Calculations on Mo(CO)6 adsorbed on Cl-terminated Si(111), with one Cl on each top Si atom (coverage 0.87 per nm², intact) with r²SCAN+rVV10 yield a slab deformation energy of 0.00 eV, a molecular deformation energy on adsorption of 0.00 eV, an interaction energy between the distorted adsorbate and distorted surface of -0.33 eV and a non-local van der Waals contribution to the adsorption energy of -0.26 eV.

Calculations on N2O adsorbed on chlorinated rutile TiO2(110), with 2.6 terminal Cl and 2.6 bridging Cl per nm² (coverage 0.87 per nm², intact) with r²SCAN+rVV10 yield a slab deformation energy of 0.09 eV, a molecular deformation energy on adsorption of 0.01 eV, an interaction energy between the distorted adsorbate and distorted surface of -0.71 eV, a non-local van der Waals contribution to the adsorption energy of -0.22 eV, an adsorption-induced change in zero-point energy of 0.04 eV and a maximum harmonic frequency of the adsorbate of 2391 cm^-1.

Calculations on OH adsorbed on GaN(0001) with 3/4 ML Cl (three Cl per four top Ga atoms) (coverage 0.95 per nm², intact) with r²SCAN+rVV10 (remark: the slab has an unscreened polarization field; at best metastable, as a reacted form is lower in r2SCAN+rVV10) yield a slab deformation energy of 0.70 eV, a molecular deformation energy on adsorption of 0.00 eV, an interaction energy between the distorted adsorbate and distorted surface of -2.29 eV, a non-local van der Waals contribution to the adsorption energy of -0.11 eV, an adsorption-induced change in zero-point energy of 0.13 eV and a maximum harmonic frequency of the adsorbate of 3539 cm^-1.

Calculations on atomic H adsorbed on bare diamond(100), with symmetric dimers (2×1) (coverage 0.99 per nm²) with r²SCAN+rVV10 yield a slab deformation energy of 0.38 eV and an interaction energy between the distorted adsorbate and distorted surface of -4.54 eV.

With r²SCAN+rVV10, we obtain for GeH4 on amorphous HfO2 bearing 6.7 nm⁻² F (coverage 0.84 per nm², intact) (remark: one small patch, and a learned potential made the glass; the surface is metastable, as it has a lower form) a slab deformation energy of 0.02 eV, a molecular deformation energy on adsorption of 0.01 eV, an interaction energy between the distorted adsorbate and distorted surface of -0.52 eV, a non-local van der Waals contribution to the adsorption energy of -0.25 eV, an adsorption-induced change in zero-point energy of 0.04 eV and a maximum harmonic frequency of the adsorbate of 2196 cm^-1.